DFT results

Boltzmann equation in PET-MAD, on a structure that the potential relaxed and DFT didn't run on YZr6Ni7In3Bi4 [R3], temperature: 300 finished: average lattice thermal conductivity at 300 K from the Boltzmann transport equation with a machine-learned potential = 5.34 W m⁻¹ K⁻¹, κL along the highest-κL direction (BTE, MLIP, 300 K) = 5.52 W m⁻¹ K⁻¹, lattice thermal conductivity along the least conductive direction at 300 K (BTE, machine-learned potential) = 5.25 W m⁻¹ K⁻¹, ratio of κL along the most conductive direction to that along the least conductive at 300 K (Boltzmann transport, ML interatomic potential) = 1.05, directionally averaged lattice thermal conductivity κL of the isotopically pure crystal at 300 K from the phonon BTE with an ML potential = 5.37 W m⁻¹ K⁻¹, mean relative phonon linewidth at 300 K (BTE, machine-learning potential) = 0.80 %
Boltzmann equation in PET-MAD, on a structure that the potential relaxed and DFT didn't run on LiCaN [Pnma], temperature: 300 finished: average lattice thermal conductivity at 300 K from the Boltzmann transport equation with a machine-learned potential = 5.68 W m⁻¹ K⁻¹, κL along the highest-κL direction (BTE, MLIP, 300 K) = 6.83 W m⁻¹ K⁻¹, lattice thermal conductivity along the least conductive direction at 300 K (BTE, machine-learned potential) = 4.80 W m⁻¹ K⁻¹, ratio of κL along the most conductive direction to that along the least conductive at 300 K (Boltzmann transport, ML interatomic potential) = 1.42, directionally averaged lattice thermal conductivity κL of the isotopically pure crystal at 300 K from the phonon BTE with an ML potential = 5.74 W m⁻¹ K⁻¹, mean relative phonon linewidth at 300 K (BTE, machine-learning potential) = 2.56 %
Boltzmann equation in PET-MAD, on a structure that the potential relaxed and DFT didn't run on La4Se2O7 [P-1], temperature: 300 finished: average lattice thermal conductivity at 300 K from the Boltzmann transport equation with a machine-learned potential = 1.20 W m⁻¹ K⁻¹, κL along the highest-κL direction (BTE, MLIP, 300 K) = 1.52 W m⁻¹ K⁻¹, lattice thermal conductivity along the least conductive direction at 300 K (BTE, machine-learned potential) = 0.75 W m⁻¹ K⁻¹, ratio of κL along the most conductive direction to that along the least conductive at 300 K (Boltzmann transport, ML interatomic potential) = 2.03, directionally averaged lattice thermal conductivity κL of the isotopically pure crystal at 300 K from the phonon BTE with an ML potential = 1.20 W m⁻¹ K⁻¹, mean relative phonon linewidth at 300 K (BTE, machine-learning potential) = 5.26 %
Boltzmann equation in PET-MAD, on a structure that the potential relaxed and DFT didn't run on Ru2Be2GeSi [P4mm], temperature: 300 finished: average lattice thermal conductivity at 300 K from the Boltzmann transport equation with a machine-learned potential = 14.09 W m⁻¹ K⁻¹, κL along the highest-κL direction (BTE, MLIP, 300 K) = 14.35 W m⁻¹ K⁻¹, lattice thermal conductivity along the least conductive direction at 300 K (BTE, machine-learned potential) = 13.56 W m⁻¹ K⁻¹, ratio of κL along the most conductive direction to that along the least conductive at 300 K (Boltzmann transport, ML interatomic potential) = 1.06, directionally averaged lattice thermal conductivity κL of the isotopically pure crystal at 300 K from the phonon BTE with an ML potential = 15.34 W m⁻¹ K⁻¹, mean relative phonon linewidth at 300 K (BTE, machine-learning potential) = 0.81 %
Boltzmann equation in PET-MAD, on a structure that the potential relaxed and DFT didn't run on Pt3B2S6 [P6/m], temperature: 300 finished: average lattice thermal conductivity at 300 K from the Boltzmann transport equation with a machine-learned potential = 14.86 W m⁻¹ K⁻¹, κL along the highest-κL direction (BTE, MLIP, 300 K) = 39.99 W m⁻¹ K⁻¹, lattice thermal conductivity along the least conductive direction at 300 K (BTE, machine-learned potential) = 2.29 W m⁻¹ K⁻¹, ratio of κL along the most conductive direction to that along the least conductive at 300 K (Boltzmann transport, ML interatomic potential) = 17.46, directionally averaged lattice thermal conductivity κL of the isotopically pure crystal at 300 K from the phonon BTE with an ML potential = 14.99 W m⁻¹ K⁻¹, mean relative phonon linewidth at 300 K (BTE, machine-learning potential) = 0.75 %
Boltzmann equation in PET-MAD, on a structure that the potential relaxed and DFT didn't run on scandium orthoarsenate [I4_1/amd], temperature: 300 finished: average lattice thermal conductivity at 300 K from the Boltzmann transport equation with a machine-learned potential = 11.06 W m⁻¹ K⁻¹, κL along the highest-κL direction (BTE, MLIP, 300 K) = 13.62 W m⁻¹ K⁻¹, lattice thermal conductivity along the least conductive direction at 300 K (BTE, machine-learned potential) = 9.77 W m⁻¹ K⁻¹, ratio of κL along the most conductive direction to that along the least conductive at 300 K (Boltzmann transport, ML interatomic potential) = 1.39, directionally averaged lattice thermal conductivity κL of the isotopically pure crystal at 300 K from the phonon BTE with an ML potential = 11.07 W m⁻¹ K⁻¹, mean relative phonon linewidth at 300 K (BTE, machine-learning potential) = 1.49 %
Boltzmann equation in PET-MAD, on a structure that the potential relaxed and DFT didn't run on yttrium molybdate [P2_1/c], temperature: 300 finished: average lattice thermal conductivity at 300 K from the Boltzmann transport equation with a machine-learned potential = 1.76 W m⁻¹ K⁻¹, κL along the highest-κL direction (BTE, MLIP, 300 K) = 2.13 W m⁻¹ K⁻¹, lattice thermal conductivity along the least conductive direction at 300 K (BTE, machine-learned potential) = 1.39 W m⁻¹ K⁻¹, ratio of κL along the most conductive direction to that along the least conductive at 300 K (Boltzmann transport, ML interatomic potential) = 1.53, directionally averaged lattice thermal conductivity κL of the isotopically pure crystal at 300 K from the phonon BTE with an ML potential = 1.77 W m⁻¹ K⁻¹, mean relative phonon linewidth at 300 K (BTE, machine-learning potential) = 2.50 %
Boltzmann equation in PET-MAD, on a structure that the potential relaxed and DFT didn't run on strontium tetrafluoroberyllate [I4_1/a], temperature: 300 finished: average lattice thermal conductivity at 300 K from the Boltzmann transport equation with a machine-learned potential = 2.81 W m⁻¹ K⁻¹, κL along the highest-κL direction (BTE, MLIP, 300 K) = 3.15 W m⁻¹ K⁻¹, lattice thermal conductivity along the least conductive direction at 300 K (BTE, machine-learned potential) = 2.13 W m⁻¹ K⁻¹, ratio of κL along the most conductive direction to that along the least conductive at 300 K (Boltzmann transport, ML interatomic potential) = 1.48, directionally averaged lattice thermal conductivity κL of the isotopically pure crystal at 300 K from the phonon BTE with an ML potential = 2.81 W m⁻¹ K⁻¹, mean relative phonon linewidth at 300 K (BTE, machine-learning potential) = 3.50 %
Boltzmann equation in PET-MAD, on a structure that the potential relaxed and DFT didn't run on CaHgO2 [R-3m], temperature: 300, grain: 20 finished: average lattice thermal conductivity at 300 K from the Boltzmann transport equation with a machine-learned potential = 13.56 W m⁻¹ K⁻¹, κL along the highest-κL direction (BTE, MLIP, 300 K) = 16.57 W m⁻¹ K⁻¹, lattice thermal conductivity along the least conductive direction at 300 K (BTE, machine-learned potential) = 12.05 W m⁻¹ K⁻¹, ratio of κL along the most conductive direction to that along the least conductive at 300 K (Boltzmann transport, ML interatomic potential) = 1.37, directionally averaged lattice thermal conductivity κL of the isotopically pure crystal at 300 K from the phonon BTE with an ML potential = 13.77 W m⁻¹ K⁻¹, mean relative phonon linewidth at 300 K (BTE, machine-learning potential) = 2.26 %
Boltzmann equation in PET-MAD, on a structure that the potential relaxed and DFT didn't run on platinum diantimonide [Pa-3], temperature: 300 finished: average lattice thermal conductivity at 300 K from the Boltzmann transport equation with a machine-learned potential = 14.80 W m⁻¹ K⁻¹, κL along the highest-κL direction (BTE, MLIP, 300 K) = 14.80 W m⁻¹ K⁻¹, lattice thermal conductivity along the least conductive direction at 300 K (BTE, machine-learned potential) = 14.80 W m⁻¹ K⁻¹, ratio of κL along the most conductive direction to that along the least conductive at 300 K (Boltzmann transport, ML interatomic potential) = 1.00, directionally averaged lattice thermal conductivity κL of the isotopically pure crystal at 300 K from the phonon BTE with an ML potential = 14.93 W m⁻¹ K⁻¹, mean relative phonon linewidth at 300 K (BTE, machine-learning potential) = 0.32 % [experiment: thermal conductivity = 39 W/(m K) (single crystal, 300 K, p-type sample, intrinsic range)]
Boltzmann equation in PET-MAD, on a structure that the potential relaxed and DFT didn't run on Ag2MgGeTe4 [I-42m], temperature: 300 finished: average lattice thermal conductivity at 300 K from the Boltzmann transport equation with a machine-learned potential = 1.64 W m⁻¹ K⁻¹, κL along the highest-κL direction (BTE, MLIP, 300 K) = 1.69 W m⁻¹ K⁻¹, lattice thermal conductivity along the least conductive direction at 300 K (BTE, machine-learned potential) = 1.53 W m⁻¹ K⁻¹, ratio of κL along the most conductive direction to that along the least conductive at 300 K (Boltzmann transport, ML interatomic potential) = 1.11, directionally averaged lattice thermal conductivity κL of the isotopically pure crystal at 300 K from the phonon BTE with an ML potential = 1.66 W m⁻¹ K⁻¹, mean relative phonon linewidth at 300 K (BTE, machine-learning potential) = 2.91 %
Boltzmann equation in PET-MAD, on a structure that the potential relaxed and DFT didn't run on HgAl2GeAs4 [I-4], temperature: 300, grain: 50 finished: average lattice thermal conductivity at 300 K from the Boltzmann transport equation with a machine-learned potential = 7.54 W m⁻¹ K⁻¹, κL along the highest-κL direction (BTE, MLIP, 300 K) = 8.03 W m⁻¹ K⁻¹, lattice thermal conductivity along the least conductive direction at 300 K (BTE, machine-learned potential) = 6.57 W m⁻¹ K⁻¹, ratio of κL along the most conductive direction to that along the least conductive at 300 K (Boltzmann transport, ML interatomic potential) = 1.22, directionally averaged lattice thermal conductivity κL of the isotopically pure crystal at 300 K from the phonon BTE with an ML potential = 7.62 W m⁻¹ K⁻¹, mean relative phonon linewidth at 300 K (BTE, machine-learning potential) = 0.76 %
Boltzmann equation in PET-MAD, on a structure that the potential relaxed and DFT didn't run on Cs4Zn4Ga13Sb17 [F-43m], temperature: 300 finished: average lattice thermal conductivity at 300 K from the Boltzmann transport equation with a machine-learned potential = 3.61 W m⁻¹ K⁻¹, κL along the highest-κL direction (BTE, MLIP, 300 K) = 3.61 W m⁻¹ K⁻¹, lattice thermal conductivity along the least conductive direction at 300 K (BTE, machine-learned potential) = 3.61 W m⁻¹ K⁻¹, ratio of κL along the most conductive direction to that along the least conductive at 300 K (Boltzmann transport, ML interatomic potential) = 1.00, directionally averaged lattice thermal conductivity κL of the isotopically pure crystal at 300 K from the phonon BTE with an ML potential = 3.63 W m⁻¹ K⁻¹, mean relative phonon linewidth at 300 K (BTE, machine-learning potential) = 0.81 %
Boltzmann equation in PET-MAD, on a structure that the potential relaxed and DFT didn't run on Si2B2O7 [Pmn2_1], temperature: 300 finished: average lattice thermal conductivity at 300 K from the Boltzmann transport equation with a machine-learned potential = 18.40 W m⁻¹ K⁻¹, κL along the highest-κL direction (BTE, MLIP, 300 K) = 20.81 W m⁻¹ K⁻¹, lattice thermal conductivity along the least conductive direction at 300 K (BTE, machine-learned potential) = 14.56 W m⁻¹ K⁻¹, ratio of κL along the most conductive direction to that along the least conductive at 300 K (Boltzmann transport, ML interatomic potential) = 1.43, directionally averaged lattice thermal conductivity κL of the isotopically pure crystal at 300 K from the phonon BTE with an ML potential = 18.52 W m⁻¹ K⁻¹, mean relative phonon linewidth at 300 K (BTE, machine-learning potential) = 0.85 %
Boltzmann equation in PET-MAD, on a structure that the potential relaxed and DFT didn't run on ZnBeTe2 [I-42d], temperature: 300 finished: average lattice thermal conductivity at 300 K from the Boltzmann transport equation with a machine-learned potential = 17.48 W m⁻¹ K⁻¹, κL along the highest-κL direction (BTE, MLIP, 300 K) = 18.06 W m⁻¹ K⁻¹, lattice thermal conductivity along the least conductive direction at 300 K (BTE, machine-learned potential) = 16.33 W m⁻¹ K⁻¹, ratio of κL along the most conductive direction to that along the least conductive at 300 K (Boltzmann transport, ML interatomic potential) = 1.11, directionally averaged lattice thermal conductivity κL of the isotopically pure crystal at 300 K from the phonon BTE with an ML potential = 18.41 W m⁻¹ K⁻¹, mean relative phonon linewidth at 300 K (BTE, machine-learning potential) = 0.57 %
Boltzmann equation in PET-MAD, on a structure that the potential relaxed and DFT didn't run on MgGa2ZrN4 [P3m1], temperature: 300 finished: average lattice thermal conductivity at 300 K from the Boltzmann transport equation with a machine-learned potential = 31.80 W m⁻¹ K⁻¹, κL along the highest-κL direction (BTE, MLIP, 300 K) = 38.12 W m⁻¹ K⁻¹, lattice thermal conductivity along the least conductive direction at 300 K (BTE, machine-learned potential) = 19.17 W m⁻¹ K⁻¹, ratio of κL along the most conductive direction to that along the least conductive at 300 K (Boltzmann transport, ML interatomic potential) = 1.99, directionally averaged lattice thermal conductivity κL of the isotopically pure crystal at 300 K from the phonon BTE with an ML potential = 33.35 W m⁻¹ K⁻¹, mean relative phonon linewidth at 300 K (BTE, machine-learning potential) = 0.86 %
Boltzmann equation in PET-MAD, on a structure that the potential relaxed and DFT didn't run on cadmium tin diphosphide [I-42d], temperature: 300 finished: average lattice thermal conductivity at 300 K from the Boltzmann transport equation with a machine-learned potential = 17.47 W m⁻¹ K⁻¹, κL along the highest-κL direction (BTE, MLIP, 300 K) = 17.77 W m⁻¹ K⁻¹, lattice thermal conductivity along the least conductive direction at 300 K (BTE, machine-learned potential) = 17.33 W m⁻¹ K⁻¹, ratio of κL along the most conductive direction to that along the least conductive at 300 K (Boltzmann transport, ML interatomic potential) = 1.03, directionally averaged lattice thermal conductivity κL of the isotopically pure crystal at 300 K from the phonon BTE with an ML potential = 18.38 W m⁻¹ K⁻¹, mean relative phonon linewidth at 300 K (BTE, machine-learning potential) = 0.53 % [experiment: thermal conductivity = 14 W/(m K) (chalcopyrite, 300 K)]
Boltzmann equation in PET-MAD, on a structure that the potential relaxed and DFT didn't run on Mo2CrB6P12 [P-62m], temperature: 300 finished: average lattice thermal conductivity at 300 K from the Boltzmann transport equation with a machine-learned potential = 67.84 W m⁻¹ K⁻¹, κL along the highest-κL direction (BTE, MLIP, 300 K) = 82.22 W m⁻¹ K⁻¹, lattice thermal conductivity along the least conductive direction at 300 K (BTE, machine-learned potential) = 39.10 W m⁻¹ K⁻¹, ratio of κL along the most conductive direction to that along the least conductive at 300 K (Boltzmann transport, ML interatomic potential) = 2.10, directionally averaged lattice thermal conductivity κL of the isotopically pure crystal at 300 K from the phonon BTE with an ML potential = 73.49 W m⁻¹ K⁻¹, mean relative phonon linewidth at 300 K (BTE, machine-learning potential) = 0.21 %
Boltzmann equation in PET-MAD, on a structure that the potential relaxed and DFT didn't run on PtSiS [Pca2_1], temperature: 300 finished: average lattice thermal conductivity at 300 K from the Boltzmann transport equation with a machine-learned potential = 36.25 W m⁻¹ K⁻¹, κL along the highest-κL direction (BTE, MLIP, 300 K) = 41.66 W m⁻¹ K⁻¹, lattice thermal conductivity along the least conductive direction at 300 K (BTE, machine-learned potential) = 26.80 W m⁻¹ K⁻¹, ratio of κL along the most conductive direction to that along the least conductive at 300 K (Boltzmann transport, ML interatomic potential) = 1.55, directionally averaged lattice thermal conductivity κL of the isotopically pure crystal at 300 K from the phonon BTE with an ML potential = 37.43 W m⁻¹ K⁻¹, mean relative phonon linewidth at 300 K (BTE, machine-learning potential) = 0.26 %
Boltzmann equation in PET-OMat, on a structure that the potential relaxed and DFT didn't run on Mn3H2F8 [C2/m], temperature: 300 (remark: without scattering by spins) finished: average lattice thermal conductivity at 300 K from the Boltzmann transport equation with a machine-learned potential = 2.18 W m⁻¹ K⁻¹, κL along the highest-κL direction (BTE, MLIP, 300 K) = 3.31 W m⁻¹ K⁻¹, lattice thermal conductivity along the least conductive direction at 300 K (BTE, machine-learned potential) = 1.40 W m⁻¹ K⁻¹, ratio of κL along the most conductive direction to that along the least conductive at 300 K (Boltzmann transport, ML interatomic potential) = 2.36, directionally averaged lattice thermal conductivity κL of the isotopically pure crystal at 300 K from the phonon BTE with an ML potential = 2.19 W m⁻¹ K⁻¹, lattice thermal conductivity along the a axis at 300 K from the Boltzmann transport equation with a machine learning interatomic potential = 1.78 W m⁻¹ K⁻¹
Boltzmann equation in PET-MAD, on a structure that the potential relaxed and DFT didn't run on Cs2HgSnTe4 [I-42m], temperature: 300 finished: average lattice thermal conductivity at 300 K from the Boltzmann transport equation with a machine-learned potential = 0.56 W m⁻¹ K⁻¹, κL along the highest-κL direction (BTE, MLIP, 300 K) = 0.86 W m⁻¹ K⁻¹, lattice thermal conductivity along the least conductive direction at 300 K (BTE, machine-learned potential) = 0.41 W m⁻¹ K⁻¹, ratio of κL along the most conductive direction to that along the least conductive at 300 K (Boltzmann transport, ML interatomic potential) = 2.10, directionally averaged lattice thermal conductivity κL of the isotopically pure crystal at 300 K from the phonon BTE with an ML potential = 0.56 W m⁻¹ K⁻¹, mean relative phonon linewidth at 300 K (BTE, machine-learning potential) = 4.63 %
Boltzmann equation in PET-MAD, on a structure that the potential relaxed and DFT didn't run on Pb2Lu2O7 [Fd-3m], temperature: 300 finished: average lattice thermal conductivity at 300 K from the Boltzmann transport equation with a machine-learned potential = 3.19 W m⁻¹ K⁻¹, κL along the highest-κL direction (BTE, MLIP, 300 K) = 3.19 W m⁻¹ K⁻¹, lattice thermal conductivity along the least conductive direction at 300 K (BTE, machine-learned potential) = 3.19 W m⁻¹ K⁻¹, ratio of κL along the most conductive direction to that along the least conductive at 300 K (Boltzmann transport, ML interatomic potential) = 1.00, directionally averaged lattice thermal conductivity κL of the isotopically pure crystal at 300 K from the phonon BTE with an ML potential = 3.19 W m⁻¹ K⁻¹, mean relative phonon linewidth at 300 K (BTE, machine-learning potential) = 4.44 %
Boltzmann equation in PET-MAD, on a structure that the potential relaxed and DFT didn't run on LaFe3IrSb12 [R-3], temperature: 300 finished: average lattice thermal conductivity at 300 K from the Boltzmann transport equation with a machine-learned potential = 1.68 W m⁻¹ K⁻¹, κL along the highest-κL direction (BTE, MLIP, 300 K) = 1.91 W m⁻¹ K⁻¹, lattice thermal conductivity along the least conductive direction at 300 K (BTE, machine-learned potential) = 1.56 W m⁻¹ K⁻¹, ratio of κL along the most conductive direction to that along the least conductive at 300 K (Boltzmann transport, ML interatomic potential) = 1.22, directionally averaged lattice thermal conductivity κL of the isotopically pure crystal at 300 K from the phonon BTE with an ML potential = 1.68 W m⁻¹ K⁻¹, mean relative phonon linewidth at 300 K (BTE, machine-learning potential) = 1.40 %
Boltzmann equation in PET-OMat, on a structure that the potential relaxed and DFT didn't run on GdYH2S2 [P-6m2], temperature: 300 finished: average lattice thermal conductivity at 300 K from the Boltzmann transport equation with a machine-learned potential = 10.38 W m⁻¹ K⁻¹, κL along the highest-κL direction (BTE, MLIP, 300 K) = 12.17 W m⁻¹ K⁻¹, lattice thermal conductivity along the least conductive direction at 300 K (BTE, machine-learned potential) = 6.81 W m⁻¹ K⁻¹, ratio of κL along the most conductive direction to that along the least conductive at 300 K (Boltzmann transport, ML interatomic potential) = 1.79, directionally averaged lattice thermal conductivity κL of the isotopically pure crystal at 300 K from the phonon BTE with an ML potential = 10.61 W m⁻¹ K⁻¹, mean relative phonon linewidth at 300 K (BTE, machine-learning potential) = 1.18 %